First-principles data

compound & space group & system & functional & remark & result \\
\hline
UNI & P4/nmm & sheet, 2 layers & HISS & doubtful & calculated band gap 2.38 eV \\
ZrTe & - & neutral zirconium monovacancy (V$_\text{Zr}$) in a sheet, 36-atom cell, Zr-rich & HSE06 & doubtful: it includes the strain energy of another functional's geometry & E$_f$ 1.02 eV \\
Co5Pd3 & P3m1 & (11-20) surface, 3.9 Å film & MEAM (force field) & - & E$_{surf}$ 1.98 J m-2 \\
A15 V$_3$Ir & - & rhodium at the iridium position (Rh$_\text{Ir}$), 1 in 8 & r²SCAN+rVV10 & - & near-Fermi-level density of states (DOS, window half-width ≈ 0.4 eV) 0.736 states/eV per atom \\
Mn$_2$TiSe$_4$ & No. 8 & (010) facet, 7.0 Å film & HISS & - & magnetic moment per atom 1.43 Bohr magnetons per atom \\
YAgSe2 & P-421m & (100) surface, 13.2 Å film & r2SCAN & - & ionization potential 6.11 eV \\
Pd$_5$CuSn$_2$ & No. 55 & neutral palladium monovacancy (V$_\text{Pd}$) (site 1 of 3), 32-atom cell & r2SCAN & - & average nearest-neighbor outward relaxation at the defect site -0.035 Å; largest displacement of a host atom 0.073 Å \\
U$_2$PtC$_2$ & No. 139 & (110) facet, 4.9 Å film & MVS & - & electron work function 2.52 eV \\